Si(111), each top Si atom capped by one H, after adsorption of 3.5 HCl nm⁻², removal of one surface atom as SiCl2(g), 1.15 nm² surface cell by HSE06//r2SCAN+rVV10 (remark: not checked against measurements; a rebuilt layer, which a real surface needn't reach; an upper bound) => lowest-energy removal cost among the sites examined, any ligands taken off the surface 1.53 eV